Simulation summary

wurtzite GaN (space group P63mc), Li on Ga's site next to interstitial F, in its lowest form at each charge by HSE06 (remark: not checked against measurements) -> P_min (q = -1, E_F at VBM), lowest principal value of the elastic dipole tensor P_ij (P > 0 for expansion) 6.6 eV, intermediate principal component of the defect elastic dipole in charge state -1, Fermi energy at the valence-band maximum, positive for a defect that expands the host 7.9 eV, maximum principal elastic dipole, charge -1, E_F − E_VBM = 0 (positive for expansion) 19.4 eV
4H-silicon carbide (space group P6₃mc, no. 186), Nᵢ defect, μ_i = μ_i(pure element) for every species by rev-vdW-DF2 with HSE06 band edges (remark: a lower state may be missing; not checked against measurements) -> defect formation energy E^f for a mid-gap Fermi level 4.00 eV, thermodynamically stable charge state at E_F = E_VBM + E_g/2 0.00 e
amorphous InGaZnO₄ with a low mass density of 5.53 g cm⁻³, Zn atom (neighbours O at 1.92, 2.03 and 2.06 Å; H at 1.66 Å; nearest metal Ga at 2.94 Å; 1.66 Å from the defect) at an O vacancy holding one H (charge +1; as H on metal; the missing O was bonded to 1 Ga and 2 Zn; nearest metals Ga at 1.7 Å, Zn at 2.0 Å, Ga at 3.0 Å, Zn at 3.1 Å and Ga at 3.7 Å) by LAK ΔSCF on r²SCAN geometries (remark: not checked against measurements; a learned potential made the glass; without the cell's charged background, about 0.2 eV higher per unit of positive charge) -> E_B(Zn 2p) − ⟨E_B(Zn 2p, defect-free film)⟩ 0.81 eV
adsorbate-free Rh(111), C atom (bonded to 3 H and N; one of 8 alike) of intact adsorbed Hf(NMe2)4, surface coverage 1.01 nm⁻² by PBEsol ΔSCF on r²SCAN+rVV10 geometries (remark: its lab check passed, but had no case like this) -> BE(C 1s) relative to the Fermi edge with single-line experimental calibration 285.26 eV
clean (001) surface of β-Mo₂N by RPBE ΔSCF on r²SCAN+rVV10 geometries (remark: its lab check passed, but had no case like this; its calibration, in a metal, may not carry over) -> Mo 3d5/2 XPS peak position in the bulk (interior line, binding energy from the Fermi level, calibrated to one measured peak) 228.29 eV
gaseous Cu(OAc)⁺, doublet, cation of: (acetato)copper by ωB97X-D3(BJ) -> ZPE 1.383 eV, ω_min (harmonic) 20 cm^-1, largest harmonic wavenumber 3200 cm^-1
AlN(0001) fully covered by NH₂ and NH₃ in a 3:1 ratio, one per top Al site, reaction N-H* + Hf(NO3)4 → N-Hf(NO3)3* + HNO3, in-plane cell area 1.00 nm², pressure of the gas 10 Pa by transition-state theory on ωB97M-V//r²SCAN+rVV10 (remark: r2SCAN+rVV10 missed its lab check on sticking probabilities; a higher saddle may lie on the way; an upper limit; the adsorbed molecule has a nearly broken bond; the polar slab has an unscreened field) -> Arrhenius activation energy for reaction from the adsorbed state (250 °C) 2.04 eV, log10 of the surface reaction rate constant relative to the adsorbed state, k in s⁻¹, T = 250 °C -6.1
H atom loss from gas-phase SnH₂(CO)⁻ to give SnH(CO)⁻ by ωB97M-V//ωB97X-D3(BJ) (remark: not checked against measurements) -> ΔE of dissociation at 0 K 2.17 eV
β-silicon nitride (space group P6₃/m, no. 176), (Ti_Si + v_N) complex, charge -2, spin 1/2, on the N site with 3 Si at a mean 1.74 Å, about Cs symmetry, nucleus: N with 2 Si at 1.67 Å and 1 Ti at 2.01 Å, 2.01 Å from the atom with the most spin, mean of 2 alike by HSE06 -> p-orbital spin population in the atom's PAW sphere -0.005 electrons
copper (Cu) (space group Fm-3m, no. 225), (553) face, miscut from (111), without reconstruction by r²SCAN+rVV10 on rescaled PBEsol geometries (remark: not checked against measurements) -> vacuum work function 4.69 eV [experimental value: Cu (fcc, Fm-3m): work function 4.4 eV (polycrystal)]
monolayer GeSe (SnS type), with -1% biaxial strain applied, after relaxing an initially polar structure by HSE06 on r²SCAN+rVV10 geometries (remark: not checked against measurements) -> valence band maximum relative to the vacuum above (at 0.78 of the way from Γ to X) -4.949 eV, vacuum-aligned CBM at fractional position 0.77 along Γ→Y (top-side vacuum reference) -3.257 eV
gaseous TiCl2(OtBu), name: (tert-butoxo)dichlorotitanium by ωB97M-V//ωB97X-D3(BJ) (remark: not checked against measurements) -> vertical ionization energy 8.40 eV, adiabatic IP 8.06 eV, adiabatic electron affinity 1.38 eV, vertical detachment energy of the anion 1.82 eV